Calculated properties

1. GaPt2Zr [P6_3/mmc]: HSEsol calculated band gap 0.00 eV
2. Cd3Te4Zn [Pmm2]: TASK hole mass (harmonic mean over directions) 0.267 m_e
3. MoNb2O8 [P1], (001) plane strained biaxially by +2.4%: SevenNet-l3i5 (machine-learned potential) energy relative to the unstrained cell 8.363 meV/atom, mean in-plane stress, positive in tension 3.513 GPa
4. Ni3Ti5 [P4/mmm]: EAM (force field) bulk modulus 119 GPa
5. Ir4Mg3Zr [Im-3m]: rSCAN (remark: doubtful: it includes the strain energy of another functional's geometry) energy of formation -0.64 eV per atom
6. Al3As4B3Sb2 [P3m1], (0001) plane strained biaxially by -1.5%: DFT-r2SCAN (remark: without LO-TO splitting) top optical phonon 620 cm⁻¹
7. Ge3O8Sn [C2/m]: DFT-PBEsol elastic Debye temperature 658.7 K
8. Co3Ir3MoTi [P-4m2]: DFT-r2SCAN resistivity at 300 K 14.9 μΩ cm
9. Ag2Ca3Si [P4/mmm]: DFT-HSE06 density of states within about 0.2 eV of the Fermi level 0.416 states/eV per atom
10. SbAs3O2S4 [Cm]: rVV10 (remark: doubtful) hole mass (harmonic mean over directions) 1.110 m_e
11. Mn5Pb [Cmmm]: DFT-PBEsol density of states within about 0.2 eV of the Fermi level 0.999 states/eV per atom, spin polarisation near the Fermi level -6.02 %, shear modulus (Hill average) 93.96 GPa, Young's modulus (Hill average) 240.4 GPa, largest spin moment on one atom 3.084 μB, Poisson's ratio (Hill average) 0.280
12. LiAuO2 [Cmcm]: SevenNet-0 (machine-learned potential) lowest optical phonon at the zone centre (negative if imaginary) -109.6 cm⁻¹
13. Mg2C3 [Pnnm]: vdW-DF3-opt1 volume 12.5 Å³ per atom
14. C3GeSi4 [P-43m], (001)-plane biaxial strain: +1.6%, cell clamped out of plane: optB88-vdW lowest optical phonon at the zone centre (negative if imaginary) 216.5 cm⁻¹
15. Hf2N3W [I4/mmm]: DFT-PBEsol density 14.74 g/cm³, mean distance to the nearest neighbour 2.176 Å, lattice constant a 3.135 Å, lattice constant c 13.36 Å, mean distance from the W site to its 6 nearest neighbours 2.231 Å
16. Cd4HgSeTe4 [I-4], +2.4% uniaxial strain along [110]: DFT-HSE06 lowest optical phonon at the zone centre (negative if imaginary) 34.64 cm⁻¹
17. As2BaHfRu [I-4m2], cell parameters taken from BaTaRuAs2: mBEEF density of states within about 0.2 eV of the Fermi level 0.470 states/eV per atom
18. AsCrS4 [C2/m]: r2SCAN+rVV10 lowest optical phonon at the zone centre (negative if imaginary) 124.8 cm⁻¹
19. NbNi4 [I4/m]: DFT-r2SCAN energy of formation -0.17 eV per atom
20. Mg2Y [P6/mmm]: DFT-r2SCAN resistivity at 300 K 19.9 μΩ cm
21. BiGa4Sb3 [P-43m]: DFT-r2SCAN density of states within about 0.4 eV of the Fermi level 0.037 states/eV per atom, highest zone-centre vibration of the computed cell 214.6 cm⁻¹, energy of mixing from GaSb and GaBi in the F-43m structure 5.667 meV/atom
22. Nb4CoIr3 [I4/mmm]: DFT-r2SCAN energy of formation -0.41 eV per atom
23. Ni6SbSi [P4/mmm]: DFT-HSE06 (remark: without LO-TO splitting) top optical phonon 317 cm⁻¹
24. H6MnNa3 [R-3]: PET-OMat-S (machine-learned potential) lowest optical phonon at the zone centre (negative if imaginary) 65.34 cm⁻¹
25. AlGaZn [F-43m]: DFT-HSE06 density of states within about 0.2 eV of the Fermi level 0.281 states/eV per atom, mean Fermi velocity 13.05 10⁵ m/s, shear modulus (Hill average) 19.14 GPa, Young's modulus (Hill average) 52.17 GPa, elastic constant C11 78.16 GPa, elastic constant C12 56.27 GPa
26. PdPtSi [F-43m]: RPA@r2SCAN energy of formation -0.63 eV per atom
27. SSe7SnZr3 [P3m1]: GW (G0W0@r2SCAN) calculated smallest direct gap 1.808 eV
28. Al3CuNiRh [P4mm]: MACE-MPA-0 (machine-learned potential) elastic constant C44 99.79 GPa, Poisson's ratio (Hill average) 0.310, longitudinal speed of sound in a polycrystal 6.239 km/s, transverse speed of sound in a polycrystal 3.274 km/s, elastic Debye temperature 465.4 K
29. CoRuSc4 [I422]: optB88-vdW volume 19.0 Å³ per atom
30. AsAuS [Pnma]: PET-OMAD-S (machine-learned potential) energy of formation 0.07 eV per atom
31. Ba2CdZn [P4/mmm]: DFT-r2SCAN resistivity times mean free path, ρλ (along c) 15.16 10⁻¹⁶ Ω m²
32. Si3C2 [Cm], +1.6% biaxial strain in the (001) plane: DFT-r2SCAN density of states within about 0.2 eV of the Fermi level 0.140 states/eV per atom, energy relative to the unstrained cell 5.351 meV/atom, mean in-plane stress, positive in tension 4.410 GPa